Calculated properties

Calculations on an O–C defect pair (O_N–C_N) in w-aluminum nitride (charge +1, spin 1/2, about C1 symmetry, nucleus: Al with 3 N at 1.88 to 1.90 Å and 1 C at 1.95 Å, 1.95 Å from the atom with the most spin) with DD-PBE0 on HSE06 geometries (remark: the isotropic part lacks core polarization) yield a ²⁷Al Fermi contact coupling A_iso of -23.4 MHz and a ²⁷Al anisotropic hyperfine constant b (A∥ = a + 2b) of 1.66 MHz.

Calculations on the CH2CHO* + O* → CH2CO* + OH* step on the (111) surface of Pt with optB88-vdW//rev-vdW-DF2 (remark: not checked against measurements) yield a reaction energy relative to isolated adsorbed species, without coadsorbate interactions of -0.61 eV.

Calculations on a t-HfO2 (101) slab in vacuum (P42/nmc, 5 cation layers) (top and bottom surfaces each with 4 HF added per 45 Å², Miller indices of the 3.6 × 3.6 × 5.2 Å cell) with r2SCAN on r2SCAN+rVV10 geometries (remark: not checked against measurements; the bare film is only metastable; it may have no barrier to the lower form; only metastable) yield an energy of adsorption on the initially bare film, per HF (negative when energetically favoured) of -1.655 eV.

Calculations on an In atom (bonded to 5 O; 2.71 Å from the defect) at interstitial H (charge -1; as a hydroxyl; nearest metals Ga at 2.5 Å, In at 2.5 Å, In at 2.7 Å, In at 2.7 Å and In at 2.8 Å) in amorphous InGaO_x (In/Ga = 1/1) with DFT (r2SCAN) (remark: not checked against measurements; a learned potential made the glass; it may ionize in a larger cell; metals trap two of the electrons, and in HSE06 such forms are almost never as stable as charge +1; includes a lasting rearrangement of the glass; without the cell's charged background, about 0.2 eV higher per unit of positive charge; with the core hole its sign may differ) yield an In 1s XPS binding energy shift (initial-state approximation) referenced to the mean of all In sites in the defect-free film of -0.01 eV and a ΔEB(In 1s, initial state) with respect to the same site in the defect-free cell of 0.21 eV.

Calculations on the gas-phase reaction MoO2Br2 + Si(NH2)(OSiH3)3 → MoO(OSi(OSiH3)3)(NH2)Br2 (second reactant: a molecular model of an amino group on oxide; surface modeled: silicon oxynitride) with PBE0-D3(BJ)//ωB97X-D3(BJ) (remark: not checked against measurements; another of the model's groups binds in the highest saddle, which may lie too low) yield an activation enthalpy ΔH‡ at 298 K for the singlet pathway from isolated reactants of 2.5 kJ mol⁻¹.

With DD-PBE0 on r2SCAN geometries, we obtain for an excess Ir atom dissolved in P-doped SiO2 glass with P:Si of 1:8 (EF = Eg/2 above the VBM) (remark: not checked against measurements; the glass is a bond-switching model) a stable charge state q of 0.00 e.

With ωB97M-V/SMD//B3LYP-D4, we obtain for neutral aqueous hydrolysis of GaF2(H2O)–NHGa(OH)2(H2O) (a cluster mimicking GaN) at the Ga–N bond (hydrolytic cleavage in neat water with 3 additional explicit waters) (remark: this method missed its lab check; the metal has fewer neighbors than in many solids, so may react far more easily than its film; the metal may hold too few waters; ωB97M-V's barriers on metals are below measured ones; forms with a further bridge, which can be much lower, were left out) a gas-phase electronic contribution to ΔG‡ at 25 °C of 67.2 kJ mol⁻¹, an implicit solvation contribution to the free energy barrier at 25 °C of 1.6 kJ mol⁻¹, a zero-point energy contribution to the Gibbs free energy of activation at 25 °C of -9.9 kJ mol⁻¹, a thermal contribution to the activation enthalpy (excluding zero-point energy) at 25 °C of 1.1 kJ mol⁻¹ and an activation entropy term −TΔS‡ at 25 °C of -3.5 kJ mol⁻¹.

Calculations on Ga solute in rhenium (space group #194) with RPBE on r2SCAN geometries (remark: the same calculation in r2SCAN missed its lab check on differences between solutes) yield an equilibrium vacancy-mechanism diffusion activation energy Q, measured from its lowest-energy site of 4.56 eV.

With ωB97M-V//r2SCAN+rVV10, we obtain for HNMe2 adsorbed on α-cristobalite SiO2(101) with 4.9 OCH3 per nm² (adsorbed without dissociation, 0.61/nm²) (remark: not checked against measurements; distant slab atoms move, so it may depend on the cell's size) an electronic adsorption energy ΔE_ads, exothermic negative of -0.43 eV.

With harmonic transition-state theory on rev-vdW-DF2, we obtain for the elementary step *HCOOH → *COOH + *H on Ir(211) in the presence of 1.6 adsorbed MeCp per nm² (1.82 nm² of surface per periodic cell) (remark: this method missed its lab check on clean surfaces' barriers) a log₁₀ of the forward rate constant kf (s⁻¹) at 200 °C of 11.5, a log₁₀ of the forward rate constant kf (s⁻¹) at 300 °C of 11.7, a log₁₀ of the forward rate constant kf (s⁻¹) at 400 °C of 11.8 and a log10 kb (s⁻¹ per site, unit coverages) at 300 °C of 2.1.

With DD-r2SCAN, we obtain for a Tc-on-Zr substitution in baddeleyite (zirconia) (total spin moment of 3 μB in the 0 charge state and 2 μB in the -1 charge state) (remark: such values missed their lab check) a full width at half maximum of the emission band at 0 K for electron capture at charge 0 of 0.54 eV.

With LAK on r2SCAN geometries, we obtain for an O atom (bonded to 2 In and 2 Ga at 1.88 to 2.21 Å) in amorphous InGaO_x (In/Ga = 2/1) (undefected host, quenched structure no. 3) (remark: such values missed their lab check; a learned potential made the glass) a ¹⁷O C_Q of -2.40 MHz.

Calculations on ZnO:Nb (P6₃mc) with [Nb] = 5.9×10²⁰ cm⁻³ (1.39% of Zn sites) (periodic array of neutral dopants, undoped r2SCAN lattice, site symmetry m, no SOC) with TASK on r2SCAN geometries (remark: the same calculation in HSE06 missed its lab check; another form is close in energy, and other methods may prefer it) yield a rigid-band blue shift of the absorption edge of the undoped host at the same electron density of 1.281 eV, a rigid-band conductivity effective mass of the pure host at the same free-electron density of 0.460 m₀ and an unscreened intraband plasma energy ħω_p of the dopant-free host with the Fermi level rigidly shifted to the same electron density of 1.88 eV.

Calculations on one Nb atom on free-standing monolayer 1H-WSe2 with a vacancy of one W and all its six Se neighbours with HSE06+rVV10 on r2SCAN+rVV10 geometries (remark: not checked against measurements; the top is a crossing of two electronic states; the empty opening is metastable; leaving the opening costs more) yield a through-sheet diffusion barrier from where the atom lands of 0.28 eV.

Calculations on the bimolecular gas-phase exchange ZrHF3 + SiH4 → ZrH2F2 + SiH3F with ωB97M-V//ωB97X-D3(BJ) yield an Eckart tunneling correction factor for the highest transition state at 100 °C of 1, an Eckart tunneling correction factor for the highest transition state at 200 °C of 1, an Eckart tunneling correction factor for the highest transition state at 300 °C of 1 and an Eckart tunneling correction factor for the highest transition state at 400 °C of 1.

With LAK on r2SCAN geometries, we obtain for an O atom (bonded to 3 In and 1 Zn; 3.02 Å from the defect) at an O vacancy holding two H (charge 0; as two H on metals; the missing O was bonded to 2 Ga and 1 Zn; nearest metals Ga at 1.6 Å, Ga at 2.1 Å, Zn at 2.1 Å, Ga at 3.2 Å and In at 3.5 Å) in amorphous oxide with a metal composition of In:Ga:Zn = 10:1:1 (remark: such values missed their lab check; a learned potential made the glass; includes a lasting rearrangement of the glass) a ¹⁷O C_Q of 2.68 MHz.